Computed values

Compound  Theory  Shortest bond from adsorbate Hf to surface Hf [Å]  Shortest bond from adsorbate C to surface Hf [Å]  Shortest bond from adsorbate Cl to surface Hf [Å]  Shortest bond from adsorbate N to surface Hf [Å]  Longest Hf-C bond length within the adsorbate [Å]  Longest C-C bond length within the adsorbate [Å]
Hf(cyclo[CCHCHCHCH])Cp(NH)Cl adsorbed on Hf/N-terminated HfN(100)  rev-vdW-DF2  3.36  2.40  2.60  2.10  2.53  1.46